DFT results

1. P21/m HfSe3(001) on Fd-3m C(100), fit 2: r2SCAN+rVV10 W_sep 0.673 J/m^2, shortest interfacial contact distance 1.96 Å, interfacial dipole shift -0.426 eV
2. LuTi–a-ZrO2 interface: r2SCAN (remark: a learned potential made the glass; this method failed a lab check: effective work function on HfO₂) effective work function of the metal on the dielectric 3.55 eV
3. Cu2SnTe3(010)/HoHg(110) stack, lattice match 2: r2SCAN+rVV10 W_sep 1.43 J/m^2, shortest interfacial contact distance 2.64 Å, ΔΦ (Cu2SnTe3 relative to HoHg) 0.901 eV
4. Im-3m K(100) on P21/c Ba2Bi2O5(011): r2SCAN+rVV10 shortest interfacial contact distance 2.53 Å, interfacial dipole shift 0.411 eV
5. SnS2(0001) grown on KBr(100): r2SCAN+rVV10 with HSE06 band edges valence-band offset (SnS2 minus KBr) -0.657 eV, conduction-band offset (SnS2 minus KBr) -3.89 eV
6. SrSnxGe1−xO3 (x = 0.25)/SrHfxGe1−xO3 (x = 0.25) heterostructure, coherently strained to (001)-oriented SrHf0.25Ge0.75O3: a dielectric-dependent hybrid + SOC (remark: this method failed a lab check: barrier for electrons) conduction-band offset (SrHf0.25Ge0.75O3 minus SrSn0.25Ge0.75O3) 1.60 eV
7. MoP(10-11)/SnSe(010) [Cmcm] stack: r2SCAN+rVV10 (remark: this method failed a lab check: work of separation) W_sep 1.51 J/m^2
8. copper (Im-3m): r2SCAN volumetric mass density 9.19 g/cm3, ΔE vs. competing phases 35 meV/atom, atomization energy per atom 3.86 eV per atom, DOS at the Fermi level 0.30 per eV per atom; vs observed: Cu (Fm-3m): density = 8.92 g/cm³ (annealed); Cu (fcc, Fm-3m): cohesive energy = 337.4 kJ/mol
9. La4Ni2InB6 (R-3m): r2SCAN total magnetic moment per atom 0.00 μ_B/atom
10. ilmenite-type CaSnO3(10-14)/CdZnTe2(100) [zincblende (110)] stack: r2SCAN+rVV10 W_sep 0.492 J/m^2, shortest interfacial contact distance 2.19 Å, interfacial dipole shift -0.439 eV
11. Ar(111)/cubic HfO2(111) stack: r2SCAN+rVV10 W_sep 0.207 J/m^2, shortest interfacial contact distance 3.61 Å, interfacial dipole shift -0.302 eV
12. MnCoGa (I4mm): r2SCAN volume 12.8 A^3/atom
13. RbSO2F (P21/m): r2SCAN+rVV10 heat of formation -1.95 eV per atom
14. NaBaHg6 (P-6m2): r2SCAN heat of formation -0.34 eV per atom
15. RuAl2(001) grown on Y2SiO5(11-1): r2SCAN+rVV10 with HSE06 band edges valence-band offset (RuAl2 minus Y2SiO5) 4.29 eV, conduction-band offset (RuAl2 minus Y2SiO5) -1.67 eV
16. SnS2(0001) grown on SrZn2P2(0001): r2SCAN+rVV10 with HSE06 band edges valence-band offset (SnS2 minus SrZn2P2) -1.92 eV, conduction-band offset (SnS2 minus SrZn2P2) -1.08 eV
17. P6/mmm LaCu2(0001) on P2/c YTaO4(001): r2SCAN+rVV10 (remark: this method failed a lab check: work of separation) W_sep 1.40 J/m^2
18. Fm-3m TiC(100) on Pnma YCuS2(100): r2SCAN+rVV10 shortest interfacial contact distance 1.86 Å, interfacial dipole shift -0.289 eV
19. La2O2S(01-11) grown on NaCl(100), lattice match 2: r2SCAN+rVV10 with HSE06 band edges valence-band offset (La2O2S minus NaCl) 2.11 eV, conduction-band offset (La2O2S minus NaCl) -0.490 eV
20. LaRh(010)/TiN(100) stack: r2SCAN+rVV10 W_sep 1.08 J/m^2, shortest interfacial contact distance 2.68 Å, ΔΦ (LaRh relative to TiN) 0.0211 eV
21. CuGaSe2(110) grown on Ho2O2Se(0001): r2SCAN+rVV10 with HSE06 band edges (remark: 4f levels left out) valence-band offset (CuGaSe2 minus Ho2O2Se) 0.378 eV, conduction-band offset (CuGaSe2 minus Ho2O2Se) -1.22 eV
22. LiPd(10-11) on a CuGaS2(110) substrate: r2SCAN+rVV10 with HSE06 band edges (remark: this method failed a lab check: a barrier's change between two metals on one substrate) Ec − EF at the interface 0.750 eV, EF − Ev at the interface 1.43 eV
23. Ca2AsI (R-3m): r2SCAN ion-clamped dielectric constant (r²SCAN) 5.67
24. Bi2TeO6(010)/Cu2ZnGeS4(001) stack: r2SCAN+rVV10 W_sep 0.709 J/m^2, shortest interfacial contact distance 2.11 Å, interfacial dipole shift 0.701 eV